Within optB88-vdW//rev-vdW-DF2, the reaction H2* + F* → HF* + H* on Mo(110) precovered with 10.7 F per nm² (1.12 nm² cell) (remark: the same calculation in rev-vdW-DF2 missed its lab check on clean surfaces' barriers; an adsorbed state may be short-lived; the layer has a lower arrangement that the search missed) is found to have a reverse activation barrier from the separately adsorbed products of 0.71 eV.